DFT results

zircon-type hafnium(IV) silicate, complex of a substitutional Y impurity at the Hf site and Si on the Hf site, charge -1, atom: O with 2 Si at 1.63 to 1.72 Å and 1 Y at 2.25 Å, 1.7 Å from the defect
functional: HSE06 ΔSCF on r2SCAN geometries
remark: such values missed their lab check
core-level O 1s binding-energy shift (relative to the perfect crystal): 0.70 eV

HfO2 (Pca21), Ti on Hf's site, charge +2, spin 1, about C1 symmetry, nucleus: O with 1 Ti at 2.07 Å, 2 Hf at 2.14 to 2.31 Å and 1 O at 2.24 Å, 2.62 Å from the atom with the most spin
functional: PBEsol on HSE06 geometries
remark: a lower, rearranged state exists; the electron may be partly the host's own
isotropic ¹⁷O hyperfine coupling a: -20.7 MHz
axial ¹⁷O hyperfine coupling b (A∥ = a + 2b): -31.4 MHz
quadrupole coupling eQVzz/h of ¹⁷O: -5.08 MHz
net spin on the atom (in its Voronoi cell): 0.470 electrons

α-cristobalite SiO2(101) with 4.9 single silanols per nm², reaction Cr(CO)6 → Cr(CO)5* + CO (neutral ligand's displacement), 1.63 nm² cell
functional: r2SCAN+rVV10
length of the new Cr-O bond in the product: 2.18 Å

c-elemental silicon, complex of a substitutional S dopant and a substitutional Bi dopant, charge 0, spin 1/2, about Cs symmetry, nucleus: Bi with 3 Si at 2.62 Å, part of the defect, 3.82 Å from the atom with the most spin
functional: HSE
remark: probably depends on the cell's size; rough, as it's sensitive to the k-mesh; the isotropic part lacks core polarization
principal ²⁰⁹Bi hyperfine value (smallest in size): 478 MHz
principal ²⁰⁹Bi hyperfine value (middle in size): 479 MHz
principal ²⁰⁹Bi hyperfine value (largest in size): 482 MHz

amorphous-phase Si4O5N2, reaction Si-N + HBr → Si-Br + H-N of one molecule with one Si-N bond, at one 1.62 Å bond picked for a low transition state, with the attacked Si bonded to 4 N, and the leaving N to 2 Si at an angle of 142° to the bond
functional: r2SCAN+rVV10
remark: a learned potential made the glass
theoretical gap of the cell at Γ (before the molecule comes): 3.99 eV
theoretical gap of the cell at Γ (with the molecule beside it, before it reacts): 3.96 eV

reaction Ir(C2H4)2(Cp)* → Ir(cyclo[CCHCHCHCH])(C2H4)2* + H* on Ir(111) precovered with 3.7 NH per nm², 1.61 nm² cell
functional: rev-vdW-DF2
remark: the layer has a lower arrangement that the search missed; the layer rearranges into a lower form than its reference; the search may have missed a lower arrangement of the layer
C-H distance in the transition state (breaking bond): 1.49 Å
magnitude of the transition state's imaginary frequency (rigid slab): 692 cm-1
net Bader charge on the adsorbate in the transition state: -0.02 e
zero-point correction to the forward barrier: -0.20 eV

F/AlN(0001) at θ = 0.75 F per surface Al, C atom (bonded to 3 H and C; C-C 1.57 Å) of intact adsorbed ZnEt2, coverage 1.00 per nm²
functional: r2SCAN+rVV10
remark: the slab has an unscreened polarization field; at best metastable, as a reacted form is lower; a bond of the surface opens
shortest bond length C-H: 1.09 Å
longest bond length C-H: 1.10 Å
height above the adsorbate-free surface's top heavy atom: 1.9 Å

reaction Mo(CH2CHCH2)Cp(CO)2* → Mo(cyclo[CCHCHCHCH])(CH2CHCH2)(CO)2* + H* on Mo(110) precovered with 4.6 O per nm², 1.75 nm² cell
functional: RPBE//rev-vdW-DF2
remark: the barrier may be too high, as the path starts above the reactants' lowest state; any barrier to entering the layer is left out
energy of the transition state relative to the gas-phase reactant: 0.22 eV

germanium (#227), ordered alloy with antimony at a site fraction x = 1/16 on the germanium sublattice, neutral Ge15Sb cell of symmetry R3m, in tension along [111], other stresses relaxed
functional: HSE06 on r2SCAN geometries
remark: not checked against measurements; a rough estimate, from a coarse k-mesh; earlier instabilities weren't tested
ideal tensile strength (estimated at r2SCAN's peak strain): 12.3 GPa

gas-phase dissociative electron attachment e⁻ + MnCp(CO)2(OH2) → MnCp(CO)(OH2)⁻ (as loosely held pieces) + CO
functional: r2SCAN-D4//ωB97X-D3(BJ)
remark: not checked against measurements; the double hybrid and the other functionals disagree
thermochemical threshold energy at 0 K: 1.00 eV

zinc-blende ZnS, interstitial Ge atom, in the lowest form on its migration path
functional: DD-r2SCAN
remark: a rival form or path lies close; not checked against measurements
lowest principal value of the elastic dipole (positive if it expands the crystal) (charge 0): 13.6 eV
middle principal value of the elastic dipole (positive if it expands the crystal) (charge 0): 13.6 eV
highest principal value of the elastic dipole (positive if it expands the crystal) (charge 0): 20.5 eV

β-Si3N4(0001) with 6.0 NH2 and 6.0 NH per nm², band of the Ru-C stretch of CH bonded to two C and Ru (2 modes per cell) at the reacting site after the step N-H* + RuCp2 → N-Ru(C5H5)* + CpH, 1.5 nm² cell
functional: GGA-PBEsol
remark: not checked against measurements; the product may have lower forms; less sure, as it couples to atoms that were held; rough, from few k-points
infrared intensity (per cell, summed over both in-plane directions): 30 km/mol

alpha-aluminum(III) oxide, complex of a substitutional La impurity at the Al site and a substitutional Cl impurity at the O site, charge 0, spin 1/2, about C1 symmetry
functional: r2SCAN on HSE06 geometries
remark: this charge is never the stable one
net spin on all the Al atoms: 0.28 electrons
net spin on all the Cl atoms: 0.05 electrons
net spin on all the La atoms: 0.32 electrons
net spin on all the O atoms: 0.35 electrons

decomposition of chemisorbed or physisorbed CH3CHCCHCCHCH to surface-bound CH3CCCHCCHCH and H on Co/Si-terminated CoSi2(110)
functional: optB88-vdW//rev-vdW-DF2
remark: the same calculation in rev-vdW-DF2 missed its lab check
activation barrier from the adsorbed reactant: 1.25 eV

a single Sn adatom on Au(111)
functional: transition-state theory on r2SCAN+rVV10
remark: this method missed its lab check on barriers
rate per path of hopping in the easiest direction (25 °C): 1.5e+10 s⁻¹
rate per path of hopping in the easiest direction (100 °C): 3.9e+10 s⁻¹

amorphous-phase GeSe, reaction Ge-Se + HF → Ge-F + H-Se of one molecule with one Ge-Se bond, at one 2.4 Å bond picked as typical, with the attacked Ge bonded to 2 Se and 2 Ge, and the leaving Se to 2 Ge at an angle of 96° to the bond
functional: rev-vdW-DF2 on r2SCAN+rVV10 geometries
remark: not checked against measurements; a learned potential made the glass
energy of the molecule beside the bond before it reacts (relative to the free gas and the empty glass): -0.29 eV

monoclinic zirconium(IV) oxide, complex of a substitutional Y impurity at the Zr site and a substitutional N impurity at the O site, charge +1, spin 1/2, on the O site with 3 Zr at a mean 2.09 Å, about C1 symmetry, nucleus: Zr with 7 O at 2.07 to 2.32 Å, 3.19 Å from the atom with the most spin
functional: PBEsol on HSE06 geometries
quadrupole coupling eQVzz/h of ⁹¹Zr: -47.1 MHz
net spin on the atom (in its Voronoi cell): 0.009 electrons

Ga2O3 with an amorphous structure, Ga atom (bonded to 4 O; 2.55 Å from the defect) at an O vacancy (charge +2; the missing O was bonded to 3 Ga; nearest metals Ga at 2.0 Å, Ga at 2.2 Å, Ga at 2.6 Å, Ga at 3.1 Å and Ga at 3.4 Å)
functional: r²SCAN
remark: such values missed their lab check; a learned potential made the glass
quadrupole coupling C_Q of ⁷¹Ga: 32.8 MHz
field-gradient asymmetry η: 0.70

a-InZnO (In:Zn = 1:1), Zn atom (bonded to 4 O; 3.80 Å from the defect) at interstitial H (charge -1; as a hydroxyl; nearest metals Zn at 2.5 Å, Zn at 2.6 Å, Zn at 2.7 Å, In at 2.9 Å and Zn at 3.2 Å)
functional: LAK on r2SCAN geometries
remark: such values missed their lab check; a learned potential made the glass; it may ionize in a larger cell; metals trap two of the electrons, and in HSE06 such forms are almost never as stable as charge +1
quadrupole coupling C_Q of ⁶⁷Zn: 35.6 MHz

bare NiAl(110), ordered monolayer of the amine C10H6F17N (R-NH2 → RNH2*, R = 1H,1H,2H,2H-perfluorodecyl), 2.47 molecules per nm², 2 per cell
functional: optB88-vdW on rev-vdW-DF2 geometries
remark: not checked against measurements; noisy by about 0.05 eV
work function of the uncoated surface: 4.88 eV

dissociation of adsorbed CH3CH(CH3)OH into CH3CH(CH3)O* and H* on Ru(0001) bearing 1.3 2,4-dimethylpentadienyl per nm², 1.59 nm² cell, dmpd: 2,4-dimethylpentadienyl
functional: rev-vdW-DF2
remark: this method missed its lab check on clean surfaces' barriers
activation barrier from the adsorbed reactant: 0.57 eV

solid Al(hmds)2(C7H13N)H (C7H13N has SMILES C1CN2CCC1CC2), molecular crystal, space group P-1, 2 formula units per primitive cell, hypothetical packing copied from the Ga analogue
functional: rev-vdW-DF2
remark: this method missed its lab check on differences between like compounds; probably too high, as the crystal has no thermal expansion or disorder
sublimation entropy at 298 K and 1 bar: 229 J/(mol K)

Si–O bond cleavage in SiF3-OSi(OH)3 (a cluster model of SiO2) by H3PO4 in aqueous solution, no further explicit waters, etchant at 1 mol/L, associative path
functional: ωB97M-V/C-PCM//B3LYP-D4
remark: this method missed its lab check; the change with temperature is unreliable
log10 of the Eyring rate per bond in s⁻¹ (80 °C, 1 mol/L of etchant): 2.5
log10 of the Eyring rate per bond in s⁻¹ (160 °C, 1 mol/L of etchant): 2.7

a-InZnO (In:Zn = 2:1), In atom (neighbours O at 2.02, 2.10 and 2.30 Å; H at 1.90 Å; nearest metal In at 3.06 Å; 1.77 Å from the defect) at an O vacancy holding one H (charge 0; as H on metal; the missing O was bonded to 3 In; nearest metals In at 1.8 Å, In at 2.3 Å, In at 2.3 Å, Zn at 3.1 Å and In at 3.5 Å)
functional: r²SCAN
remark: a learned potential made the glass; it may ionize in a larger cell; this form is never the stable one in HSE06
net s spin on the atom (in its PAW sphere): 0.025 electrons
net p spin on the atom (in its PAW sphere): 0.044 electrons
net d spin on the atom (in its PAW sphere): 0.011 electrons